Calculated properties

SevenNet-0 (machine-learned potential) predicts that Co4Cu5 in I4/mmm has a formation energy of 0.10 eV per atom.